Calculated properties

- Ca3Tm2Ge3O12 garnet: hybrid DFT (HSE06) (remark: 4f levels left out) calculated VBM–CBM gap 5.3 eV
- Y2TeO6 (space group P42/mnm): hybrid DFT (HSE06) calculated VBM–CBM gap 4.7 eV
- Ba2ZrNbO6 (space group No. 187): hybrid DFT (HSE06) calculated VBM–CBM gap 1.7 eV
- CsAlTaSi2N5 (space group P3): r2SCAN+rVV10 calculated VBM–CBM gap 0.0 eV
- BaO3 (space group No. 41): hybrid DFT (HSE06) calculated VBM–CBM gap 4.5 eV
- ordered Cd0.5Zn0.5Te (space group No. 122): hybrid DFT (HSE06) calculated VBM–CBM gap 1.8 eV
- Tl2Nb4O11 (space group No. 5): hybrid DFT (HSE06) calculated VBM–CBM gap 3.0 eV
- thallium selenate (space group No. 62): hybrid DFT (HSE06) calculated VBM–CBM gap 4.6 eV
- Ir3Si5 (space group No. 14): hybrid DFT (HSE06) calculated VBM–CBM gap 1.5 eV; vs experimental value: band gap = 1.2 eV (monoclinic, 300 K)
- AgMgPS4 (space group No. 82): r2SCAN+rVV10 calculated VBM–CBM gap 2.5 eV
- Pr2SiO4Te (space group No. 14): hybrid DFT (HSE06) (remark: 4f levels left out) calculated VBM–CBM gap 2.5 eV
- KNaTa2O6 (space group No. 146): DFT (r2SCAN) calculated VBM–CBM gap 2.8 eV
- Zn5BeGa2Al10O24 (space group C2): DD-r2SCANH with spin-orbit coupling calculated VBM–CBM gap 7.6 eV
- Li5CuS3 (space group No. 119): hybrid DFT (HSE06) calculated VBM–CBM gap 3.4 eV
- CsGaTe2 (space group I4/mcm): an optimally tuned hybrid with spin-orbit coupling calculated VBM–CBM gap 2.0 eV
- MgTa2N4 (space group No. 227): DFT (r2SCAN) calculated VBM–CBM gap 0.7 eV
- Li2AcInSe4 (space group No. 121): DD-RSH-CAM with spin-orbit coupling calculated VBM–CBM gap 3.1 eV
- ZnGeMoO6 (space group No. 60): hybrid DFT (HSE06) calculated VBM–CBM gap 3.8 eV
- CdZn2BeS4 (space group No. 121): hybrid DFT (HSE06) calculated VBM–CBM gap 3.5 eV
- GdAg8CuHg14Ga8S32 (space group No. 1): hybrid DFT (HSE06) calculated VBM–CBM gap 1.3 eV
- Cs2Mg2CdS4 (space group No. 72): hybrid DFT (HSE06) calculated VBM–CBM gap 3.9 eV
- La4Al6O15 (space group No. 15): hybrid DFT (HSE06) calculated VBM–CBM gap 6.1 eV
- LaPI (space group No. 12): vdW-DF3-opt2 calculated VBM–CBM gap 0.3 eV
- Na18Ca2Mg20RhBi19 (space group No. 75): hybrid DFT (HSE06) calculated VBM–CBM gap 0.0 eV